Simulation summary

CuSbF7 (Imma) by r2SCAN -> electron DOS effective mass 9.0 mₑ, N_C (300 K) 6.8e+20 cm⁻³, gap to the next-higher conduction band in the same spin channel 2.19 eV, hole density-of-states effective mass 17 mₑ, N_v at 300 K 1.7e+21 cm⁻³, energy separation to the next valence band of the same spin 0.63 eV
Ba2Pd5Cu5 (Pmmm) by r2SCAN -> Ba-5d N(E_F) per eV per Ba atom 0.25, Pd-4d N(E_F) per eV per Pd atom 0.16, Cu-3d N(E_F) per eV per Cu atom 0.066
PtS2 (R-3m) by r2SCAN+rVV10 -> electron DOS effective mass 1.9 mₑ, N_C (300 K) 6.8e+19 cm⁻³, splitting between the lowest and second-lowest conduction bands 1.25 eV, hole effective mass m_h* 1.2 mₑ, hole density-of-states effective mass 5.4 mₑ, N_v at 300 K 3.1e+20 cm⁻³
VRh4Pt2 (C2/m) by r2SCAN -> C46 -9.4 GPa
UIr2Ge2 (P4/nmm) by r2SCAN -> formation enthalpy -0.65 eV/atom
Co4Ni2Ir3 (C2/m), 193Ir Mössbauer spectrum by r2SCAN -> average Mössbauer isomer shift (IS) referenced to iridium metal 0.75 mm/s
KIrTeO6 (Imma) by r2SCAN -> average Bader charge of K 0.92 e, average Bader charge of Ir 2.16 e, average Bader charge of Te 3.44 e, average Bader charge of O -1.08 e
Fe5RuIr6 (Immm) by r2SCAN -> Ru local moment -0.95 Bohr magnetons
CsNaThO3 (P2_1/m) by r2SCAN -> r2SCAN band gap before spin-orbit correction 3.40 eV
Ba2Pd6AgGe (C2/m) by r2SCAN -> G 28.1 GPa, tensile modulus 74.5 GPa, Poisson's ratio 0.33, density ρ 8.17 g/cm³, bulk modulus under hydrostatic loading 69.7 GPa, universal anisotropy 0.24
Y12Ni6Pd (Im-3) by r2SCAN -> average Bader charge of Y 1.23 e, average Bader charge of Ni -1.82 e, average Bader charge of Pd -2.50 e
Dy5Ge3C (P6_3/mcm) by r2SCAN -> ε″ (interband, 3 eV) 11, ε″ (interband, 5 eV) 10
Ca2ZrRh4As3 (P-4m2) by r2SCAN -> formation enthalpy -0.94 eV/atom
SrCaCdBr6 (P-31c) by r2SCAN+rVV10 -> energy offset between the first and second valence bands 0.00 eV
K(NH3)OH (C2/m) by r2SCAN+rVV10 shifted to the HSE06 gap -> E_onset (direct absorption, α = 1/μm) 5.89 eV, theoretical onset energy in excess of the band gap E_g 0.23 eV, E_onset (direct absorption, α = 10/μm) 6.59 eV, optical absorption coefficient for vertical transitions at a wavelength of 589 nm 0.00 per μm, ideal solar cell efficiency for a 0.5 μm thick absorber with direct absorption only 0.0 %
Cu3Zn (Imm2) by r2SCAN -> Cu-3d N(E_F) per eV per Cu atom 0.081, Zn-3d N(E_F) per eV per Zn atom 0.007
Ag3Bi3ZrSe8 (R-3m) by r2SCAN+rVV10 shifted to the HSE06 gap -> theoretical onset energy in excess of the band gap E_g 0.71 eV, E_onset (direct absorption, α = 10/μm) 1.83 eV, optical absorption coefficient for vertical transitions at a wavelength of 589 nm 30 per μm, ideal solar cell efficiency for a 0.5 μm thick absorber with direct absorption only 14.3 %
Pd2OF3 (Pm) by r2SCAN -> average Bader volume of Pd 13.6 Å³, average Bader volume of O 12.2 Å³, average Bader volume of F 12.6 Å³
Ba3Ga2Al3 (P63/mmc) by r2SCAN -> real dielectric function ε_1(633 nm) 3.5, Im(ε) at 633 nm 21
Ti8MoAl2 (C2/m) by r2SCAN -> Ti-3d N(E_F) per eV per Ti atom 0.66, Mo-4d N(E_F) per eV per Mo atom 0.24, Al-3p N(E_F) per eV per Al atom 0.33
Cs3Ba4(CO3)3F5 (P63mc) by r2SCAN -> nearest-neighbour C–O distance 1.29 angstrom, nearest-neighbour Ba–F distance 2.54 angstrom, nearest-neighbour Cs–F distance 3.05 angstrom
ErCr2Si2 (I4/mmm) by r2SCAN -> Er-5d N(E_F) per eV per Er atom 0.40, Cr-3d N(E_F) per eV per Cr atom 0.58, Si-3p N(E_F) per eV per Si atom 0.19
Mg2CuAuAs2 (Pm) by r2SCAN -> occupation n_4p per As atom 4.4, As 4p-band center vs. E_F (occupied states) -3.98 eV
Ag4AsSe5 (I4) by r2SCAN -> nearest-neighbour As–Se distance 2.45 angstrom, nearest-neighbour Ag–Se distance 2.70 angstrom
U3O8(OH)2 (P-1) by r2SCAN shifted to the HSE06 gap + SOC -> index of refraction at 589 nm along a principal axis tilted 24° from b 1.96, 589 nm refractive index along an indicatrix axis inclined at 48° to a 2.00, refractive index (589 nm, 40° from c) 2.05
Ba3Ag8Zn3 (Immm) by r2SCAN -> ε″ (interband, 3 eV) 5.2, ε″ (interband, 5 eV) 3.7
BaFe2Nb2O9 (Fmm2) by r2SCAN+U -> nearest-neighbour Fe–O distance 1.79 angstrom, nearest-neighbour Nb–O distance 1.89 angstrom, nearest-neighbour Ba–O distance 2.76 angstrom
CoZn2Si (P6_3/mmc) by r2SCAN -> real dielectric function ε_1(633 nm) 8.2, Im(ε) at 633 nm 13
Cs2CoTiS4 (Fddd) by r2SCAN+rVV10 -> normalized first moment of the occupied S 3p projected density of states about the VBM -1.92 eV
YAgAuSi2 (I-4m2) by r2SCAN -> lightness (L*) 73, CIE 1976 a* coordinate 0.00, yellowness (b*) -1, chroma in the CIE L*a*b* colour space 1
Mn (Cmcm) by r2SCAN -> average spin moment per Mn atom including induced moments 3.85 Bohr magnetons
Rb4TlO3 (Cc) by r2SCAN+rVV10 -> average Bader volume of Rb 27.7 Å³, average Bader volume of Tl 32.2 Å³, average Bader volume of O 18.9 Å³